{"compound": "a free-standing (001) film of 2 cation layers cut from monoclinic (P21/c) HfO2", "system": "in-plane lattice relaxed, with areas as cut, bare", "method": "one-shot HSE06 on r2SCAN+rVV10 orbitals and geometries", "remark": "not checked against measurements; the film left that phase as it relaxed, and what it became depends on the search", "excess energy per surface area (mean of both faces, relative to the crystal) [J/m²]": 0.753, "energy relative to the bulk monoclinic (P21/c) phase [meV per cation]": 619.5}
{"compound": "freestanding (001)-oriented Hf0.5Zr0.5O2 thin film 6 cation layers thick, cut from the ferroelectric orthorhombic Pca2_1 phase", "system": "alternating hafnium and zirconium planes, polar c axis, 1 HCl taken up for every 26 Å² of each face, faces designated by the polarization as cut", "method": "LDA on r2SCAN+rVV10 geometries", "remark": "not checked against measurements; the film left that phase as it relaxed, and what it became depends on the search", "excess energy per surface area (mean of both faces, relative to the crystal and free HCl at 0 K) [J/m²]": 0.547, "energy relative to the bulk monoclinic (P21/c) phase and free HCl at 0 K [meV per cation]": 194.3}
{"compound": "freestanding (101)-oriented ZrO2 thin film 8 cation layers thick, cut from the ferroelectric orthorhombic Pca2_1 phase", "system": "polarization along c, H2O adsorbed on both sides, 5 per side per 37 Å² surface cell", "method": "r2SCAN+rVV10", "remark": "not checked against measurements; includes the effect of the field from its faces' net charge; it may have no barrier to the lower form; only metastable", "excess energy per surface area (mean of both faces, relative to the crystal and free H2O at 0 K) [J/m²]": -0.582, "energy relative to the bulk monoclinic (P21/c) phase and free H2O at 0 K [meV per cation]": -133.6, "energy above the lowest structure found for this film [meV per cation]": 37}